[DFT-PBEsol] copper (Cu) (Fm-3m), periodically ordered alloy containing 1 Bi_Cu per 16 Cu lattice sites, neutral Cu15Bi cell with Im-3m symmetry, [110] tension, lateral contraction and shears free to relax: Cauchy stress at 10% tensile strain = 2.72 GPa
[HSE06 ΔSCF] Al2O3 on Al0.25Ga0.75N(0001), O atom (bonded to 1 Ga at 1.85 Å and 2 Al at 1.85 to 1.89 Å; 2.9 Å from the defect's centre; 0.9 Å into the amorphous Al2O3 from the interface at the Ga face (0001) of Al0.25Ga0.75N) at an N vacancy with added F (charge +2; 1.4 Å into the Al0.25Ga0.75N from the interface at the Ga face (0001) of Al0.25Ga0.75N) in a stack (remark: atoms' shifts narrowly missed their lab check; one small model of the interface; the glass has partly ordered): change in the same atom's O 1s binding energy on introducing the defect = 1.19 eV
[r²SCAN+rVV10] (100)-oriented freestanding β-Ga2O3 (C2/m) film 6 cation layers thick, (hkl) relative to a 12.2 Å × 3.0 Å × 5.8 Å cell, 2 × 1 in-plane supercell, adsorbate-free, 2 Zn on Ga sites with 1 V_O per 35 Å² cell, dopants one cation layer below the surface (remark: not checked against measurements): mean change on doping in the bond vectors of cation layer 1, counted from the face near the dopants = 0.07 Å, mean change on doping in the bond vectors of cation layer 2, counted from the face near the dopants = 0.60 Å, mean change on doping in the bond vectors of cation layer 3, counted from the face near the dopants = 0.06 Å, mean change on doping in the bond vectors of cation layer 4, counted from the face near the dopants = 0.01 Å, mean change on doping in the bond vectors of cation layer 5, counted from the face near the dopants = 0.00 Å, mean change on doping in the bond vectors of cation layer 6, counted from the face near the dopants = 0.00 Å
[r²SCAN-D4//ωB97X-D3(BJ)] the gas-phase reaction MoCp2 + cyclo[NHSiH2NHSiH2] → MoH(cyclo[NSiH2NHSiH2])Cp2, second reactant: a molecular model of a silazane ring of two Si; surface modeled: silicon nitride (remark: not checked against measurements; a structure keeps a stray imaginary mode): ΔH‡(298 K) relative to separated reactants on the triplet surface = 108.2 kJ mol⁻¹
[DFT-PBEsol] hydroxylated (101) face of α-cristobalite SiO2 with 4.9 OH nm⁻² present as single silanols, band of the Hf-O stretch of O bonded to Hf and Si (mixed with the Si-O stretch of O bonded to Hf and Si; one mode per cell) at the reacting site after the step Hf-O-H* + SiMe3(NMe2) → Hf-O-SiMe3* + HNMe2 (earlier: HfCl4 binds at O-H and loses Cl as HCl, then H2O replaces the grafted group's Cl with OH, releasing HCl (three times)), cell area 1.6 nm² (remark: not checked against measurements; another conformer than in r2SCAN+rVV10; a dipole slope is far from the other methods'; the product may have lower forms; rough, from few k-points): infrared intensity per cell, sum of the two in-plane polarizations = 1.3 km/mol
[one-shot HSE06 on r²SCAN+rVV10 orbitals and geometries] substrate-free HfO2 film with a thickness of 6 cation layers, cut parallel to the (100) plane of the polar Pca21 crystal, polar axis ∥ c, uncapped, 1×2 cell, Hf-site In doping in the surface cation plane, 2 In and 1 O vacancy per 51 Å² (remark: not checked against measurements; the doped film is only metastable; the k-mesh can miss a band edge): ionisation potential of the dopant-side surface = 8.30 eV, ionization potential on the side away from the dopants = 8.44 eV, electron affinity (EA) at the face closest to the dopants = 4.26 eV, EA (far face) = 4.40 eV, calculated energy band gap (counting any surface states) = 4.04 eV
[LDA on r²SCAN+rVV10 geometries] freestanding (111)-oriented monoclinic HfO2 (P21/c) thin film with a thickness of 6 cation layers, 2 substitutional Y (Hf site, central layers) and 1 V_O per 49 Å² supercell, clean slab (remark: not checked against measurements): doping reaction energy (reactant: bixbyite Y2O3, by-product: monoclinic HfO2) = 0.712 eV per Y, absolute change in vacuum-level offset upon doping = 0.23 eV
[optB88-vdW//rev-vdW-DF2] reaction Rh(cyclo[CCHCHCHCH])* → Rh* + cyclo[CCHCHCHCH]* on Si-terminated MnP-type RhSi(011) (axes b < a < c) precovered with 15.2 Si per nm², surface cell area 1.58 nm² (remark: this method puts whole depositions too far uphill; the surface itself rearranges; an adsorbed state may be short-lived): reaction energy with each species adsorbed separately = 0.44 eV
[RPBE] isolated Pt adatom on strained Mo(110) (in-plane εxx = εyy = −3%) (remark: not checked against measurements): minimum activation energy for surface diffusion by hopping = 0.516 eV
[ωB97M-V/SMD//B3LYP-D4] wet-etch step in which H3PO4 in water breaks the Ga-N bond of the GaN cluster model Ga(NH2)2(NH3)-NHGa(NH2)2(NH3), 1 M etchant, 3 more waters treated explicitly, bond from the metal to the incoming group forms first (remark: this method missed its lab check; includes the metal's uptake of water; the metal may hold too few waters; forms with a further bridge, which can be much lower, were left out): free energy of the pre-reaction complex with respect to the isolated reactants at 25 °C = -250.8 kJ mol⁻¹, G_rel of the 1st TS (forming Ga–O bond, 25 °C, zero at separated reactants) = -235.2 kJ mol⁻¹, Gibbs free energy of the intermediate (bond intact, new non-water ligand on the metal) relative to the separated reactants at 25 °C = -279.9 kJ mol⁻¹, ΔG(isolated reactants → transition state 2) for cleavage of the Ga–N bond at 25 °C = -237.9 kJ mol⁻¹, G(product complex) − G(separated reactants) at 25 °C = -279.0 kJ mol⁻¹
[LAK on r²SCAN geometries] amorphous indium-gallium oxide (2:1 In:Ga), O atom (bonded to 3 In and 1 Ga at 1.89 to 2.32 Å), melt-quench model no. 3, without defects (remark: such values missed their lab check; a learned potential made the glass): ¹⁷O QCC (C_Q) = 2.41 MHz
[PBEsol ΔSCF on HSE06 geometries] SiO2 on the polar faces of Al0.25Ga0.75N, Ga atom (bonded to 3 N at 1.93 to 2.00 Å and 1 O at 2.10 Å; 0.0 Å from the defect's centre; 0.7 Å into the Al0.25Ga0.75N from the interface at the metal face (0001) of Al0.25Ga0.75N) at a Ga dangling bond (backed by three N) (charge +1; 0.7 Å into the Al0.25Ga0.75N from the interface at the metal face (0001) of Al0.25Ga0.75N) in a stack (remark: atoms' shifts narrowly missed their lab check; one small model of the interface): ΔEB(Ga 2p) with respect to the mean EB inside the Al0.25Ga0.75N without the defect = 1.15 eV, ΔE_init(Ga 2p) relative to the mean binding energy inside defect-free Al0.25Ga0.75N = 0.95 eV, contribution of final-state effects to the gallium 2p XPS peak shift from the mean position inside the Al0.25Ga0.75N without the defect = 0.20 eV
[r²SCAN + T-matrix] zinc-blende BP (F-43m), interstitial As, charge -1 (remark: not checked against measurements): lowest resonant phonon-scattering frequency, sharp or broad, from the scattering phase shifts = 4.1 THz
[r²SCAN-D4//ωB97X-D3(BJ)] gas-phase addition reaction of CrO2Cl2 with NH3 giving Cr(NH2O)(OH)Cl2 (remark: not checked against measurements): enthalpy change of the reaction at 298 K = 0.1 kJ mol⁻¹
[DFT-r2SCAN] amorphous multicomponent oxide with In, Ga and Zn cations in a mole ratio of 1:1:4, Ga atom (bonded to 5 O; to 4 O without the defect; 2.71 Å from the defect) at interstitial H (charge -1; as a hydroxyl; nearest metals Zn at 2.4 Å, Ga at 2.6 Å, Zn at 2.6 Å, Ga at 2.7 Å and Zn at 2.8 Å) (remark: not checked against measurements; a learned potential made the glass; the structure isn't a minimum in HSE06; it may ionize in a larger cell; metals trap two of the electrons, and in HSE06 such forms are almost never as stable as charge +1; includes a lasting rearrangement of the glass; without the cell's charged background, about 0.2 eV higher per unit of positive charge; with the core hole its sign may differ): initial-state Ga 1s core-level binding energy shift relative to the Ga average in the defect-free film = 0.17 eV, initial-state Ga 1s core-level shift (CLS) from the same atom's binding energy in the pristine structure = 0.13 eV
[DFT-r2SCAN] amorphous multicomponent oxide with In, Ga and Zn cations in a mole ratio of 1:1:2, Zn atom (neighbours O at 2.00, 2.07, 2.15 and 2.34 Å; H at 1.64 Å; nearest metal In at 3.02 Å; 1.64 Å from the defect) at an O vacancy holding one H (charge -1; as H on metal; the missing O was bonded to 1 In and 3 Zn; nearest metals Zn at 1.7 Å, In at 1.8 Å, Zn at 2.2 Å, Zn at 2.5 Å and Zn at 3.5 Å) (remark: not checked against measurements; a learned potential made the glass; it may ionize in a larger cell; metals trap two of the electrons, and in HSE06 such forms are almost never as stable as charge +1; without the cell's charged background, about 0.2 eV higher per unit of positive charge; with the core hole its sign may differ): initial-state Zn 1s core-level binding energy shift relative to the Zn average in the defect-free film = 0.44 eV, initial-state Zn 1s core-level shift (CLS) from the same atom's binding energy in the pristine structure = 0.37 eV